Simulation summary

Task: estimate the PET-MAD, by heating in classical dynamics result for rocksalt germanium telluride (temperature: 400).
Answer: temperature of the first symmetry change of the time-averaged structure in molecular dynamics with a universal interatomic potential 138 K